First-principles data

| compound | system | functional | remark | film energy relative to the polar orthorhombic phase (Pca2_1) film [meV per formula unit] |
|---|---|---|---|---|
| tetragonal (P42/nmc) HfO₂:Er with Er at a cation-site fraction of 6.25% and compensating V_O at an O-site fraction of 1.56% | in-plane lattice fixed to the polar phase's (111) plane at -2% biaxial strain, most stable orientation of this phase, one Hf₃₀Er₂O₆₃ special quasirandom structure | PBEsol | the same calculation in r2SCAN+rVV10 missed its lab check; the tetragonal cell is distorted, and is tetragonal only on average | 15.7 |
| tetragonal (P42/nmc) ZrO₂:In with In at a cation-site fraction of 6.25% and compensating V_O at an O-site fraction of 1.56% | in-plane lattice fixed to the polar phase's (001) plane at -2% biaxial strain, most stable orientation of this phase, one Zr₃₀In₂O₆₃ special quasirandom structure | PBEsol | the same calculation in r2SCAN+rVV10 missed its lab check | 1.0 |
| Zn-substituted m-phase ZrO₂ (P21/c) with a Zn cation fraction of 3.12% and a compensating O-vacancy fraction of 1.56% | in-plane lattice fixed to the polar phase's (111) plane at +2% biaxial strain, most stable orientation of this phase, one Zr₃₁ZnO₆₃ special quasirandom structure | r2SCAN | not checked against measurements | -14.6 |
| O-deficient, N-doped tetragonal Hf₀.₅Zr₀.₅O₂ (P42/nmc) with 3.12% N on anion sites and 1.56% compensating vacancies on O sites | in-plane lattice fixed to the polar phase's (111) plane at 0% biaxial strain, most stable orientation of this phase, one Hf₁₆Zr₁₆O₆₁N₂ special quasirandom structure | HSE06 on r²SCAN+rVV10 geometries | the same calculation in r2SCAN+rVV10 missed its lab check | 32.3 |
| polar orthorhombic (Pca21) HfO2 with Sc on 6.25% of the cation sites and compensating vacancies on 1.56% of the O sites | clamped to the polar phase's (111) plane at +1% biaxial strain, in its own lowest orientation, one quasi-random Hf30Sc2O63 cell | r2SCAN | not checked against measurements | 0.0 |
| vacancy-compensated Sr-doped Hf₀.₅Zr₀.₅O₂ in the antipolar Pbca structure, 3.12% Sr on cation sites, 1.56% V_O on O sites | in-plane lattice fixed to the polar phase's (111) plane at -2% biaxial strain, most stable orientation of this phase, one Zr₁₆Hf₁₅SrO₆₃ special quasirandom structure | LDA | not checked against measurements | -22.9 |
| ZrO₂ with the monoclinic P21/c structure, N incorporated on 3.12% of anion sites, O-site vacancies (1.56%) providing charge compensation | in-plane lattice fixed to that of the (111)-oriented polar phase under -2% biaxial strain, own lowest-energy orientation, Zr₃₂O₆₁N₂ supercell | HSE06 on r²SCAN+rVV10 geometries | not checked against measurements; the monoclinic phase is strongly distorted | -13.3 |
| tetragonal (P42/nmc) ZrO2 with Ti on 12.5% of the cation sites | clamped to the polar phase's (111) plane at -2% biaxial strain, in its own lowest orientation, one quasi-random Zr28Ti4O64 cell | r2SCAN | the same calculation in r2SCAN+rVV10 missed its lab check; the tetragonal cell is distorted, and is tetragonal only on average | -15.9 |
| tetragonal (P42/nmc) Hf₀.₅Zr₀.₅O₂:Er with Er at a cation-site fraction of 6.25% and compensating V_O at an O-site fraction of 1.56% | in-plane lattice fixed to the polar phase's (111) plane at +2% biaxial strain, most stable orientation of this phase, one Hf₁₅Zr₁₅Er₂O₆₃ special quasirandom structure | r²SCAN+rVV10 | this method missed its lab check; the tetragonal cell is distorted, and is tetragonal only on average | 6.5 |
| vacancy-compensated Zn-doped Hf₀.₅Zr₀.₅O₂ in the antipolar Pbca structure, 3.12% Zn on cation sites, 1.56% V_O on O sites | in-plane lattice fixed to the polar phase's (001) plane at -2% biaxial strain, most stable orientation of this phase, one Zr₁₆Hf₁₅ZnO₆₃ special quasirandom structure | PBEsol | not checked against measurements | -38.9 |
| vacancy-compensated Ga-doped Hf₀.₅Zr₀.₅O₂ in the antipolar Pbca structure, 12.5% Ga on cation sites, 3.12% V_O on O sites | in-plane lattice fixed to the polar phase's (001) plane at +2% biaxial strain, most stable orientation of this phase, one Hf₁₄Zr₁₄Ga₄O₆₂ special quasirandom structure | r²SCAN+rVV10 | not checked against measurements; the polar phase is strongly distorted | 30.1 |
| O-deficient, N-doped tetragonal HfO₂ (P42/nmc) with 3.12% N on anion sites and 1.56% compensating vacancies on O sites | in-plane lattice fixed to that of the (111)-oriented polar phase under -2% biaxial strain, own lowest-energy orientation, Hf₃₂O₆₁N₂ supercell | LDA | the same calculation in r2SCAN+rVV10 missed its lab check; the tetragonal cell is distorted, and is tetragonal only on average | 21.3 |
| vacancy-compensated La-doped Hf₀.₅Zr₀.₅O₂ in the antipolar Pbca structure, 12.5% La on cation sites, 3.12% V_O on O sites | in-plane lattice fixed to the polar phase's (111) plane at +2% biaxial strain, most stable orientation of this phase, one Hf₁₄Zr₁₄La₄O₆₂ special quasirandom structure | HSE06 on r²SCAN+rVV10 geometries | not checked against measurements; the polar phase is strongly distorted | 5.3 |
| polar o-Hf₀.₅Zr₀.₅O₂ with 3.12% of the cations replaced by Mg and 1.56% of the O sites left vacant as compensation | in-plane lattice fixed to the polar phase's (001) plane at +1% biaxial strain, most stable orientation of this phase, one Zr₁₆Hf₁₅MgO₆₃ special quasirandom structure | HSE06 on r²SCAN+rVV10 geometries | not checked against measurements | -4.4 |
| La,Ta co-doped antipolar orthorhombic Pbca Hf₀.₅Zr₀.₅O₂ with 6.25% La and 6.25% Ta on the cation sites | in-plane lattice fixed to the polar phase's (001) plane at -2% biaxial strain, most stable orientation of this phase, one Hf₁₄Zr₁₄La₂Ta₂O₆₄ special quasirandom structure | LDA | not checked against measurements | -45.1 |
| tetragonal P42/nmc ZrO₂ with Ce substituting 12.5% of the cations | in-plane lattice fixed to the polar phase's (001) plane at +2% biaxial strain, most stable orientation of this phase, one Zr₂₈Ce₄O₆₄ special quasirandom structure | r²SCAN+rVV10 | this method missed its lab check; the tetragonal cell is distorted, and is tetragonal only on average | -2.7 |